{"formula": "CoZn2Sn", "sg": "P42/mnm", "xc": "r2SCAN+rVV10", "cell volume per atom [Å³/atom]": 17}
{"formula": "FeCoP2", "sg": "P2_1/c", "xc": "DFT-r2SCAN", "cell volume per atom [Å³/atom]": 11}